Calculated properties

A C atom (bonded to 2 H, C and Al; one of 2 alike) of intact adsorbed AlEt3 on clean anatase-TiO2(101) slab (0.86 nm⁻² coverage) was studied in r²SCAN+rVV10 (remark: at best metastable, as a reacted form is lower), where its C–H bond length equals 1.10 Å, its bonded C–C distance equals 1.54 Å, its C–Al bond length equals 1.97 Å and its Δz above the uppermost heavy atom of the adsorbate-free surface equals 2.6 Å.
Within r²SCAN+rVV10, a C atom (in a molecule with no bond to the surface; bonded to 3 H and C; one of 2 alike) of intact adsorbed HNEt2 on (101)-oriented α-cristobalite SiO2 with a single-silanol surface concentration of 4.9 × 10¹⁴ cm⁻² (0.61 nm⁻² coverage) (remark: at best metastable, as a reacted form is lower) is found to have a C–H bond length of 1.09 Å, a bonded C–C distance of 1.51 Å and a Δz above the uppermost heavy atom of the adsorbate-free surface of 2.0 Å.
Within r²SCAN+rVV10, a C atom (in C8H21N2Si; bonded to 3 H and C; one of 4 alike) of reacted SiH2(NEt2)2 (split into C8H21N2Si (on Cu and O) and H (on Cu)) on clean Cu2O(111) slab (0.81 nm⁻² coverage) (remark: another termination may be more stable; the surface is metastable, as it has a lower form; includes a rearrangement of the slab; other products may be lower) is found to have a C–H bond length of 1.09 Å, a bonded C–C distance of 1.52 Å and a Δz above the uppermost heavy atom of the adsorbate-free surface of 3.8 Å.
Within r²SCAN+rVV10, a C atom (bonded to H and 2 C; one of 4 alike) of intact adsorbed HfCp(NMe2)3 on hydroxyl-terminated wurtzite ZnO(0001) with bridging OH at a surface density of 5.6 nm⁻² (0.92 nm⁻² coverage) (remark: the slab has an unscreened polarization field; partly dissociated, with a bond stretched by over 18%; a bond of the surface opens) is found to have a C–H bond length of 1.08 Å, a shortest C-C bond distance of 1.39 Å, a maximum C–C bond length of 1.42 Å and a Δz above the uppermost heavy atom of the adsorbate-free surface of 3.3 Å.
Within r²SCAN+rVV10, a C atom (bonded to 3 H and C; one of 2 alike) of intact adsorbed HNEt2 on bare (0001) surface of α-Al2O3 (0.73 nm⁻² coverage) is found to have a C–H bond length of 1.09 Å, a bonded C–C distance of 1.52 Å and a Δz above the uppermost heavy atom of the adsorbate-free surface of 2.9 Å.
A C atom (bonded to H, O and 2 C) of intact adsorbed iPrOH on surface-hydroxylated m-HfO2(001) (7.6 OH_br/nm²) (0.95 nm⁻² coverage) was studied in r²SCAN+rVV10, where its C–H bond length equals 1.09 Å, its C–O bond length equals 1.46 Å, its bonded C–C distance equals 1.51 Å and its Δz above the uppermost heavy atom of the adsorbate-free surface equals 2.2 Å.
Within r²SCAN+rVV10, a C atom (bonded to 2 H, N and C; one of 4 alike) of intact adsorbed Hf(NEtMe)4 on Mo(110)-(2×1)-O (θ = 1/2, 3-fold hollow sites) (0.55 nm⁻² coverage) (remark: at best metastable, as a reacted form is lower) is found to have a C–H bond length of 1.09 Å, a C–N bond length of 1.49 Å, a bonded C–C distance of 1.53 Å and a Δz above the uppermost heavy atom of the adsorbate-free surface of 2.0 Å.
A C atom (in C5H16NSi, which has no bond to the surface; bonded to 3 H and Si; C-Si 1.86 Å) of reacted SiMe3(NMe2) (turned into C5H16NSi (with H from the slab, with no bond to the surface)) on GaAs(100)-(2×2), ending in As dimers with one H each (coverage 0.78 per nm²) was studied in r²SCAN+rVV10 (remark: other products may be lower), where its C–H bond length equals 1.09 Å and its Δz above the uppermost heavy atom of the adsorbate-free surface equals 5.0 Å.
A C atom (in C5H5Mg; bonded to H and 2 C; one of 2 alike) of the adsorbed product of the step N-H* + MgCp2 → N-Mg(C5H5)* + CpH on (10-10)-oriented AlN whose outermost Al atoms each carry one NH2 and whose outermost N atoms each carry one H (1.08 nm⁻² coverage) was studied in r²SCAN+rVV10 (remark: the product may have lower forms), where its C–H bond length equals 1.08 Å, its bonded C–C distance equals 1.41 Å and its Δz above the uppermost heavy atom of the adsorbate-free surface equals 2.9 Å.
A C atom (in C5H4F3O2, which has no bond to the surface; bonded to H and 2 C) of reacted trifluoroacetylacetone (enol) (split into C5H4F3O2 (with no bond to the surface) and H (on N)) on β-Si3N4(0001) with 6.0 NH2 and 6.0 NH per nm² (coverage 0.67 per nm²) was studied in r²SCAN+rVV10 (remark: other products may be lower), where its C–H bond length equals 1.08 Å, its shortest C-C bond distance equals 1.40 Å, its maximum C–C bond length equals 1.42 Å and its Δz above the uppermost heavy atom of the adsorbate-free surface equals 3.3 Å.
A C atom (bonded to H and 2 C) of intact adsorbed hexafluoroacetylacetone (enol) on bare bixbyite In2O3(111) (coverage 0.56 per nm²) was studied in r²SCAN+rVV10, where its C–H bond length equals 1.08 Å, its shortest C-C bond distance equals 1.35 Å, its maximum C–C bond length equals 1.49 Å and its Δz above the uppermost heavy atom of the adsorbate-free surface equals 1.9 Å.
Within r²SCAN+rVV10, a C atom (in a molecule with no bond to the surface; bonded to 3 H and Si; C-Si 1.86 Å; one of 2 alike) of intact adsorbed SiMe3(OEt) on (0001) face of ruthenium with 25% of its hcp hollows filled by oxygen in a 2×2 superstructure (0.99 nm⁻² coverage) is found to have a C–H bond length of 1.09 Å and a Δz above the uppermost heavy atom of the adsorbate-free surface of 3.3 Å.
Within r²SCAN+rVV10, a C atom (in C9H24N3Zr; bonded to 2 H, N and C; one of 3 alike) of the adsorbed product of the step O-H* + Zr(NEtMe)4 → O-Zr(NEtMe)3* + HNEtMe on hydroxylated monoclinic ZrO2(001), with 7.5 bridging OH per nm² (coverage 0.93 per nm²) (remark: the product may have lower forms) is found to have a C–H bond length of 1.10 Å, a C–N bond length of 1.45 Å, a bonded C–C distance of 1.53 Å and a Δz above the uppermost heavy atom of the adsorbate-free surface of 2.3 Å.